Simulation summary

1. zinc-blende GaBi: DFT (r2SCAN) atomic volume 32.1 Å3/atom
2. Y₃CuZn₂ [No. 164], with the lattice vectors of Y₃AuZn₂: DFT-LDA theoretical energy gap 0.00 eV
3. CuAuSn [No. 139], uniaxial strain ∥ [110]: +4.5%: hybrid DFT (HSE06) theoretical energy gap 0.00 eV
4. MnAl2 [P4/mmm]: hybrid DFT (HSE06) (remark: doubtful) atomic volume 17.8 Å3/atom